[ωB97X-D3(BJ)] gaseous V(NEtMe)2⁻, quintet, anion of: bis(ethylmethylamido)vanadium: center–ligand internuclear distance R(V–N) = 1.986 Å, ∠N–V–N = 128 °